PdFe2Co (P-6m2)
functional: PET-OMat-S (machine-learned potential)
second-order elastic constant C44: 28.00 GPa
VRH Poisson's ratio: 0.382
longitudinal wave velocity of the polycrystalline aggregate: 4.372 km s⁻¹
isotropic aggregate VS: 1.912 km s⁻¹
Debye characteristic temperature from elastic data: 276.2 K

Li2InScO4 (P-3m1)
functional: GGA-PBEsol
frequency of the lowest Γ-point optical mode (negative values denote imaginary frequencies): -123.7 cm^-1
average electronic part of the relative permittivity: 3.736